DFT results

Calculations on the gas-phase reaction Al(CH3CH(CH3)O)Cl2 → Al(CH3CH(CH2)O)Cl + HCl with rev-vdW-DF2//PBE0-D3(BJ) (remark: not checked against measurements) yield a reaction enthalpy at 298 K of 228.7 kJ/mol. Calculations on a Ga atom (neighbours O at 1.78, 1.84, 1.84 and 1.90 Å; nearest metal Zn at 2.82 Å; 3.33 Å from the defect) at interstitial H (charge 0; as H on metal; nearest metals Zn at 1.7 Å, Zn at 1.7 Å, In at 3.0 Å, Ga at 3.3 Å and Zn at 3.7 Å) in amorphous multicomponent oxide with In, Ga and Zn cations in a mole ratio of 5:1:6 with HSE06 on r2SCAN geometries (remark: a learned potential made the glass; the structure isn't a minimum in HSE06; this method's Ga and In couplings were 30 to 70% too small in two measured radicals; the isotropic part lacks core polarization; this form is never the stable one in HSE06) yield an isotropic ⁶⁹Ga hyperfine coupling of -15.7 MHz, a principal ⁶⁹Ga hyperfine value (smallest in size) of -15.2 MHz, a principal ⁶⁹Ga hyperfine value (middle in size) of -15.4 MHz and a principal ⁶⁹Ga hyperfine value (largest in size) of -16.3 MHz. With r²SCAN, we obtain for O vacancy close to the Al0.25Ga0.75N(0001)/Al2O3 interface (1.7 Å deep in a-Al2O3 on N-face Al0.25Ga0.75N (000-1), interface 2, 3 Al neighbours, Fermi level at the Al0.25Ga0.75N valence-band maximum, chemical potential from the O2 molecule) (remark: one site in one model; the defect moves or rebonds away from this site; not checked against measurements) a formation energy (charge 0) of 6.47 eV. Calculations on SiH3SiH/CoSi(100) with mixed Co/Si termination with optB88-vdW//rev-vdW-DF2 (remark: the same calculation in rev-vdW-DF2 missed its lab check) yield a formation energy (against SiH4(g) and H2(g)) of -1.63 eV. With rev-vdW-DF2, we obtain for Cu 5-atom cluster on α-cristobalite SiO2(101) with 4.9 F per square nanometre (unreacted with the surface) (remark: the same calculation in r2SCAN+rVV10 missed its lab check; the program warned about an electronic state) an energy of the heaped or upright form less the flat-lying form of 0.07 eV. Calculations on Pt migration by the vacancy mechanism in HfN [Fm-3m] (on Hf's site, paired with a vacancy of Hf, rich limits set by the pure elements or spontaneous vacancies, ignoring other compounds) with optB86b-vdW on r2SCAN geometries (remark: the same calculation in r2SCAN missed its lab check; diffusion in real samples may be far faster) yield an activation energy of diffusion with equilibrium vacancies (Hf-rich) of 4.56 eV and an activation energy of diffusion with equilibrium vacancies (N-rich) of 2.90 eV. Calculations on an Al atom (bonded to C and 2 Cl, and to O of the surface) of intact adsorbed AlMeCl2 on amorphous Al2O3 with 7.2 OH groups/nm² (θ = 0.90 nm⁻²) with HSE06 ΔSCF on r2SCAN+rVV10 geometries (remark: not checked against measurements; one small patch, and a learned potential made the glass; the surface is metastable, as it has a lower form) yield a core-level Al 2p3/2 binding-energy shift (relative to Al bonded to C and 2 Cl in gaseous AlMeCl2) of -2.03 eV. Calculations on a free-standing (011) film of 4 cation layers cut from polar orthorhombic (Pca21) HfO2 (polar axis c, with 3 H2O taken up on each face and 1 × (H⁺ taken off on the positive face and H⁺ added on the negative face) per 37 Å² cell) with r2SCAN+rVV10 (remark: not checked against measurements) yield a mean cation Bader charge in cation layer 1 (counted from the polarization's positive face) of 2.66 e, a mean cation Bader charge in cation layer 2 (counted from the polarization's positive face) of 2.67 e, a mean cation Bader charge in cation layer 3 (counted from the polarization's positive face) of 2.66 e and a mean cation Bader charge in cation layer 4 (counted from the polarization's positive face) of 2.65 e. Calculations on C on B's site in cubic BAs [F-43m] (neutral, 1 unpaired electron, 1e20 defects/cm³) with HSE06 (partly with r2SCAN force constants) + T-matrix and Boltzmann transport (remark: the same calculation in r2SCAN missed its lab check; leaves out scattering by the defect's spin or reorientation; rough, as its electronic state depends on the k-points; the force constants are rough) yield a mean phonon-defect scattering rate from the mass change alone (1.5 THz) of 5.5e-05 ns⁻¹, a mean phonon-defect scattering rate from the mass change alone (2 THz) of 0.00018 ns⁻¹, a mean phonon-defect scattering rate from the mass change alone (3 THz) of 0.0010 ns⁻¹, a mean phonon-defect scattering rate from the mass change alone (4 THz) of 0.0047 ns⁻¹, a mean phonon-defect scattering rate from the mass change alone (6 THz) of 0.016 ns⁻¹ and a mean phonon-defect scattering rate from the mass change alone (8 THz) of 0.0037 ns⁻¹. Calculations on N on Se's site in free-standing monolayer 2H-MoSe2 with r2SCAN+rVV10 (remark: not checked against measurements) yield a formation energy when neutral (from N2 gas and solid Se) of 1.46 eV. With r²SCAN, we obtain for substitutional La on the Ru site in the Ru(0001)/amorphous SiO2/Ru(0001) stack with 1.1 extra O atoms per nm² (mixed O/Ru site (1 O, 9 Ru), 1.2 Å from the electrode's outermost plane at interface 1, 10.5×10¹³ cm⁻²) (remark: one site in one model; the defect moves or rebonds away from this site) a length of the La atom's shortest bond, to O of 2.5 Å and a Bader charge of the La atom of 1.61 e. With HSE06, we obtain for a Si vacancy near the interface of pseudomorphic Si0.75Ge0.25 on Si(001) (4.8 Å into the Si0.75Ge0.25 from interface 1, at a site bonded to 4 Si) (remark: one site in one model; this method missed its lab check) an isotropic Si-29 hyperfine coupling of the atom with the most spin (charge state -1) of -383.2 MHz. With r²SCAN, we obtain for N_i in ZnGaInO4 [P2/m] (Ga and Zn ordered in rows, charge +3, C1 symmetry, local vibrational mode: the 2nd highest of 3 found about its light atoms, mainly a stretch of O-N) (remark: further local modes may be missing) a share of the mode's kinetic energy (on the defect's N) of 0.65, a share of the mode's kinetic energy (on an O 1.28 Å from the defect's N) of 0.33 and a share of the mode's kinetic energy (on an O 1.25 Å from the defect's N) of 0.02. With B2GP-PLYP-D3(BJ)//ωB97X-D3(BJ), we obtain for the gas-phase EI fragmentation SnF3I + e⁻ → [SnF2I]⁺ + F + 2e⁻ (remark: not checked against measurements) a thermochemical threshold energy at 0 K of 13.41 eV. Calculations on HCOOH* → CHOH* + O* on Rh(111) precovered with 6.0 Cl/nm² (1.01 nm² of surface per periodic cell) with harmonic transition-state theory on RPBE//rev-vdW-DF2 (remark: the reactant is unbound in this method, so this means little) yield a log10 of the forward rate constant in s⁻¹ (200 °C) of -6.4, a log10 of the forward rate constant in s⁻¹ (300 °C) of -3.2 and a log10 of the forward rate constant in s⁻¹ (400 °C) of -1.0. Calculations on the reaction MoOCl4 → MoOCl3* + Cl* at a full inhibitor layer of (dimethylamino)trimethylsilane (bound by SiMe3(NMe2) → SiC5H14N* + ½ H2; 2.0 per nm²), less one molecule per cell, on bare W(110) (1.48 nm² cell) with r2SCAN+rVV10 yield a reacting Mo-Cl distance at the transition state of 2.95 Å and a reacting Cl-W distance at the transition state of 2.48 Å.